Simulation summary

Formula  Symmetry  Case  Theory  Remark  Result
Ru (0001), bare  -  inhibitor layer of HCOOH (bound by HCOOH → CHO2* + ½ H2), simulation cell cross-section 1.57 nm²  rev-vdW-DF2//r2SCAN+rVV10  r2SCAN+rVV10 missed its lab check on layers' densities and losses  reaction energy per added molecule (from 0 to 0.6 per nm²) -1.30 eV; reaction energy per added molecule (from 0.6 to 1.3 per nm²) -1.37 eV; reaction energy per added molecule (from 1.3 to 2.5 per nm²) -1.43 eV; reaction energy per added molecule (from 2.5 to 3.2 per nm²) -1.38 eV; reaction energy per added molecule (from 3.2 to 4.4 per nm²) -1.39 eV; reaction energy per added molecule (from 4.4 to 5.1 per nm²) -1.47 eV
cubic RuAl (ruthenium aluminide)  #221  free-standing 2.95 nm thick (110) film, thickness: 14 atomic layers, top-side adsorbate: ordered H at 7.9 atoms/nm², temperature: 300 K, transport direction: [11̄0]  r²SCAN  not checked against measurements; a slightly lower magnetic state may exist; for the clean film: magnetic here, unlike the bulk, perhaps spuriously; for the clean film: functionals differ widely on its moments  ratio to the clean film's ballistic conductance (along the same crystal direction) 0.931
alpha-quartz silicon dioxide  -  Si-site Sc (ScSi), charge 0, spin 1/2, about C1 symmetry, nucleus: Si with 4 O at 1.60 to 1.63 Å, 3.47 Å from the atom with the most spin  PBEsol on HSE06 geometries  HSE06, which gave the structure, may spread the hole too far; the isotropic part lacks core polarization  isotropic ²⁹Si hyperfine coupling a 3.45 MHz; axial ²⁹Si hyperfine coupling b (A∥ = a + 2b) -0.40 MHz
cubic InAs (indium(III) arsenide)  #216  Si on As's site at the coherent twin boundary on (111), rotational twin, charge state -1  r²SCAN  not checked against measurements  segregation energy (on the site nearest the fault plane, negative if bound, from the side of the polar fault on which the guest's energy is lower) 0.024 eV; segregation energy (on the lowest site near the fault, negative if bound, from the side of the polar fault on which the guest's energy is lower) 0.007 eV
amorphous MoO3 with 4.1 OH per nm² (a model of molybdenum's native oxide) versus amorphous SiO2 with 4.1 OH per nm²  -  initial uptake of dichlorobis(cyclopentadienyl)hafnium with no inhibitor, precursor at 10 Pa  transition-state theory on HSE06-D3(BJ)//r2SCAN+rVV10 (no better than guessing on published processes)  r2SCAN+rVV10 missed its lab check on sticking probabilities; first steps on ideal surfaces, not a film's selectivity; one patch of a glass that a learned potential made; the reference surface relaxed to a lower form; the slab has a lower form; this approach missed its lab check on selectivity; uptake on SiO2 may be too low; uptake on oxidised Mo is rough  log10 of the uptake rate on oxidised Mo over that on SiO2 (250 °C) 2.8; log10 of the uptake rate on oxidised Mo over that on SiO2 (350 °C) 3.1
Cu (111), bare  -  reaction Hf(NMe2)4 → C8H23HfN4* + H* (by C-H scission; Hf(NMe2)4 = tetrakis(dimethylamido)hafnium) at a full inhibitor layer of diethyl sulfide (bound by Et2S → C4H9S* + ½ H2; 2.7 per nm²), less one molecule per cell,, 1.48 nm² slab cell, gas phase at 10 Pa  transition-state theory on optB88-vdW//r2SCAN+rVV10  not checked against measurements; assumes that the H is carried off; with estimated vibrations  log10 of the net rate per site in s⁻¹, ignoring competing reactions (150 °C) -6.3; log10 of the net rate per site in s⁻¹, ignoring competing reactions (250 °C) -6.1; log10 of the net rate per site in s⁻¹, ignoring competing reactions (350 °C) -6.0
oxygen interstitial in a-InGaZnO₄  -  at a site where it rests at charge 0 as a peroxide ion, with O bonded to Ga at 1.86 Å, and O bonded to Zn at 2.01 Å, In at 2.15 Å, Fermi level at the conduction band minimum, against ½O2  HISS  a learned potential made the glass; not checked against measurements, and a related check on crystals missed; one site in one model  formation energy (charge 0) 0.63 eV; formation energy (charge -2) -1.97 eV
reaction 3 Mo(N(CH3)2)4(g) + SiH3CH3(g) → Mo3Si(s) + 12 CH3NCH2(g) + 7 H2(g) + CH4(g)  -  -  ωB97M-V with measured sublimation enthalpies and rev-vdW-DF2's formation energy of the solid  this method missed its lab check  reaction enthalpy at 298 K 4.07 eV
cubic gallium(III) arsenide  -  Ga-site Pb (PbGa), charge state +1, free-carrier scattering neglected, defect concentration 1 × 10²⁰ cm⁻³  HSE06 (partly with r2SCAN force constants) + T-matrix and Boltzmann transport  the same calculation in r2SCAN missed its lab check on dopants that give free carriers; the defect's scattering is probably a little low; from a small supercell, whose images affect the defect strongly  lattice thermal conductivity at 300 K (with only the defect's force-constant change) 40.3 W/(m K)
unsupported (001) nanosheet comprising 8 cationic layers of orthorhombic Pca21-HfO₂  -  polar axis along c, 1×2 supercell, 1 O²⁻ transferred from the negative to the positive surface per 52 Å²  r2SCAN+rVV10  the same calculation in HSE06 missed its lab check; the k-mesh can miss a band edge  ionisation energy (from the bulk band edge, polarization's positive face) 7.67 eV; ionisation energy (from the bulk band edge, polarization's negative face) 7.67 eV
splitting of chemisorbed CH₂OH into adsorbed CHOH and a hydrogen adatom on Al-terminated Al₃Ti(110)  -  -  harmonic transition-state theory on rev-vdW-DF2  this method missed its lab check on barriers  log10 of the forward rate constant in s⁻¹ (200 °C) 3.7; log10 of the forward rate constant in s⁻¹ (300 °C) 5.3; log10 of the forward rate constant in s⁻¹ (400 °C) 6.4; log10 of the backward rate constant in s⁻¹ (300 °C, per site at unit coverages) 10.3
reaction W((CH3)3CN)2(CH3NCH2)(N(CH3)2)* → W((CH3)3CN)2(N(CH3)2)* + CH3NCH2* on W(110)  -  -  rev-vdW-DF2  the barrier may be too low, as DFT didn't follow the whole path; an earlier saddle may be higher  W-C distance in the transition state (breaking bond) 3.21 Å; magnitude of the transition state's imaginary frequency (rigid slab) 273 cm-1; net Bader charge on the adsorbate in the transition state -1.76 e; zero-point correction to the forward barrier -0.05 eV
elementary step RhCl(PF₃)* + * → Rh(PF₃)* + Cl* on Rh(211)  -  -  rev-vdW-DF2  this method missed its lab check  activation barrier from the adsorbed reactant 0.01 eV
gas-phase formation of SiH₃NHNH₂ and HN(CH₃)₂ from SiH₃N(CH₃)₂ and N₂H₄ by protonolysis  -  -  ωB97M-V//ωB97X-D3(BJ)  this method missed its lab check on activation energies  activation enthalpy at 298 K (from separated reactants, singlet path) 92.5 kJ/mol
NH₃ + Si(NH₂)₃(NHSiH₃) → SiH₃(NH₂) + Si(NH₂)₄ (in water)  -  undissociated species, c = 1 mol/L, pure H2O as implicit solvent only  DLPNO-CCSD(T)/CBS//B3LYP-D4 plus ωB97M-V/SMD solvation  checked against only a few measurements  Gibbs energy of reaction at 25 °C 12.3 kJ/mol
N-terminated rock-salt TiN(111) / Al-terminated θ-CuAl2(110) junction  -  bottom layer named first, 19:7 surface-cell coincidence, residual strain ≤ 1.4%, close-packed rows at 10° to those of the preceding crystal  r²SCAN  an idealized interface; a layer is distorted or partly rebuilt; a lower structure may exist  interlayer spacing (between the lower TiN and the upper CuAl2) 1.13 Å; shortest N-Al distance (between the lower TiN and the upper CuAl2) 1.89 Å; shortest N-Cu distance (between the lower TiN and the upper CuAl2) 2.97 Å; shortest Ti-Al distance (between the lower TiN and the upper CuAl2) 2.73 Å; shortest Ti-Cu distance (between the lower TiN and the upper CuAl2) 3.86 Å
electron-attachment-induced fragmentation of vapor-phase SF₅ into SF₄⁻ and neutral F  -  -  CCSD(T)//ωB97X-D3(BJ)  not checked against measurements  thermochemical threshold energy at 0 K 0.14 eV
sapphire (aluminium oxide)  -  Al-site C (CAl), charge +3, spin 1, about C1 symmetry, nucleus: Al with 6 O at 1.83 to 1.99 Å, 1.88 Å from the atom with the most spin  HSE  the isotropic part lacks core polarization  isotropic ²⁷Al hyperfine coupling a -12.7 MHz; axial ²⁷Al hyperfine coupling b (A∥ = a + 2b) 0.62 MHz
wurtzite BeO  P63mc  vacancy of O, charge 0, atom: Be with 3 O at 1.65 to 1.66 Å, 1.6 Å from the defect  HSE06 ΔSCF on r2SCAN geometries  such values missed their lab check, which had only other elements  core-level Be 1s binding-energy shift (relative to the perfect crystal) -0.48 eV
gas-phase dissociative electron attachment e⁻ + GaMe2(OCH2CF3) → GaMe(OCH2CF3) + CH3⁻  -  -  B2GP-PLYP-D3(BJ)//ωB97X-D3(BJ)  not checked against measurements  thermochemical threshold energy at 0 K 3.23 eV
H₃O⁺-assisted aqueous reaction of HF with the low-k SiOCH model cluster Si(OH)₃-CH₃ that breaks the Si–C bond  -  3 further explicit waters, etchant at 1 mol/L, its parts already together, an alternative to the lowest path found, dissociative path  DLPNO-CCSD(T)/CBS//B3LYP-D4 plus ωB97M-V/SMD solvation  this method missed its lab check  Gibbs energy barrier at 25 °C (largest rise from the reactants or any minimum reached first) 172.3 kJ/mol
unsupported 4-cation-layer ZrO₂ (001) slab cleaved from the centrosymmetric orthorhombic Pbcn phase  -  Miller indices referred to a 5.0 × 5.6 × 5.2 Å cell, clean surface  r2SCAN+rVV10  not checked against measurements; the Pbcn crystal isn't quite a minimum; the film left that phase as it relaxed, and what it became depends on the search  mean bond length of O bound to 2 cations (at the surface) 2.04 Å; mean Bader charge of O bound to 2 cations (at the surface) -1.29 e; mean bond length of O bound to 3 cations (at the surface) 2.10 Å; mean Bader charge of O bound to 3 cations (at the surface) -1.33 e
H₃PO₄-assisted hydrolysis of the Ge–Si bond in the SiGe cluster model Ge(SiH₃)(OH)₂-SiH₃ in aqueous solution  -  3 additional explicit water molecules, 1 M etchant, direct pathway without adduct formation  ωB97M-V/C-PCM//B3LYP-D4  this method missed its lab check; the change with temperature is unreliable; a lower path may exist; ωB97M-V's barriers for Ge and SiGe are far above those from measured etch rates  log10 of the Eyring rate per bond in s⁻¹ (80 °C, 1 mol/L of etchant) -17.6; log10 of the Eyring rate per bond in s⁻¹ (160 °C, 1 mol/L of etchant) -14.1
CH2CH2CHC adsorbed on Ir(211)  -  -  r2SCAN+rVV10//rev-vdW-DF2  the same calculation in rev-vdW-DF2 missed its lab check  formation energy (against CH4(g) and H2(g)) 2.82 eV